Calculated properties

PrHSe (P63/mmc, hexagonal) by HSE06 (remark: 4f levels left out) -> calculated E_g (direct) 2.70 eV
LaMgPd2Al (P4/nmm, tetragonal) by r²SCAN -> formation energy from the elements -0.78 eV per atom